DFT results

At the optB88-vdW//r²SCAN+rVV10 level, the reaction O-H* + MoCl5 → O-MoCl4* + HCl at a full inhibitor layer of dichlorodimethylsilane (bound by SiMe2Cl2 + H* → SiC2H6Cl* + HCl; 2.8 per nm²), less one molecule per cell, on amorphous SiO2 with 4.1 OH per nm² (1.45 nm² cell) (remark: not checked against measurements; one patch of a glass that a learned potential made; the slab has a lower form) shows a transition-state energy (relative to the separated reactants) of 0.08 eV, an activation barrier (from the adsorbed state) of 0.93 eV, a shift of the transition-state energy by the inhibitor (inhibited less uninhibited surface, each at its best site) of 0.70 eV, a reaction energy (from the separated reactants to the adsorbed products) of -0.55 eV and a reaction energy (from the separated reactants to the separated products) of -0.22 eV.